{"formula": "tetragonal AlZn2Fe", "sg": "I-4m2", "xc": "DFT-r2SCAN", "formation enthalpy [eV atom⁻¹]": -0.07}
{"formula": "orthorhombic AlZn5Hf6", "sg": "Immm", "xc": "DFT-r2SCAN", "Im ε_inter at ħω = 0.5 eV": 36, "Im ε_inter at ħω = 0.75 eV": 29, "Im ε_inter at ħω = 1 eV": 23, "Im ε_inter at ħω = 1.25 eV": 21, "Im ε_inter at ħω = 1.5 eV": 26, "Im ε_inter at ħω = 2 eV": 29}